Computed values

Q: What does r²SCAN give for Mg3Pd in P63/mmc?
A: The integrated solar absorptance A_sol of an optically flat surface is 23 %, the −Re(ε)/Im(ε) at a wavelength of 532 nm is 0.91, the reflectance at 532 nm is 63 % and the visible light transmittance of a film 10 nm thick is 38 %.